Computed values

In experiments on TiO2 (rutile, P42/mnm), the mean surface energy is 2.2 J/m² (surface enthalpy). Within GGA-PBEsol, the (100) surface of rutile TiO2 (space group P42/mnm) (11.5 Å film) is found to have a γ_surf of 0.9 J m⁻².
Within DFT-LDA, a (100)-oriented As2 Ca1 Ni2 surface (space group I4/mmm) (8.2 Å film) is found to have a γ_surf of 1.3 J m⁻².
a (11-20)-oriented C1 N1 Na1 O1 surface (space group R3m) (8.6 Å film) was studied in DFT-LDA, where its γ_surf equals 0.3 J m⁻².
a (010)-oriented MnP-type ZrTe surface (7.6 Å film) was studied in WC (remark: doubtful: it includes the strain energy of another functional's geometry), where its γ_surf equals 1.1 J m⁻².